HSE06 hybrid DFT predicts that SnSi2Ge3 in I-4m2 (uniaxial ε_[001] = +2%, ε⊥ = 0) has a calculated smallest direct gap of 0.839 eV.
HSE06 hybrid DFT gives Al3RuWTi in Amm2 a N(E) within ~0.2 eV of EF of 0.252 states/eV per atom.
GGA-PBEsol gives Na2KP in Fm-3m (remark: doubtful) an average electronic part of the relative permittivity of 7.120 and a static refractive index n(0) averaged over directions of 2.668.
GGA-PBEsol predicts that In4NP2As in Pmm2 has a ΔHf of -0.04 eV per atom.
PET-OMAD-S (machine-learned potential) gives Cd3MgS2Te2 in Fmm2 a volume of 28.7 Å³/atom.
r2SCAN meta-GGA gives PbCrS2 in R-3m a N(E) within ~0.2 eV of EF of 0.456 states/eV per atom, a mean Fermi velocity ⟨vF⟩ of 3.791 10⁵ m/s, a DOS spin polarization near EF of 72.88 % and a maximum site-projected spin moment of 2.847 Bohr magnetons.
optPBE-vdW predicts that BaSBr in Immm has a lowest zone-center optical phonon frequency (negative if imaginary) of 49.96 cm⁻¹.
r2SCAN-L predicts that GaTi3B4 in Pmmm (remark: doubtful: it includes the strain energy of another functional's geometry) has a ΔHf of -0.84 eV per atom.
LDA (VWN) gives TaSi in Pnma (-0.5% uniaxial strain along [001]) a N(E) within ~0.2 eV of EF of 0.540 states/eV per atom.
RS-DDH predicts that Tl2AgRbBrCl3 in Pm (keeping the RbKTl2BrCl3 lattice) has a calculated band gap Eg of 4.66 eV.
r2SCAN meta-GGA gives Li3LaAs2 in P-3m1 a ΔHf of -1.19 eV per atom.
HSE06 hybrid DFT predicts that LaRu2Ge2 in I4/mmm (on the lattice of LaCo2Ge2) has a lowest zone-center optical phonon frequency (negative if imaginary) of 124.5 cm⁻¹.